Simulation summary

(100) twin grain boundary in monoclinic ZrO2 by r²SCAN => shortest O-O distance 2.54 Å, min. O–Zr distance, d_min 2.05 Å, shortest Zr-Zr distance 3.33 Å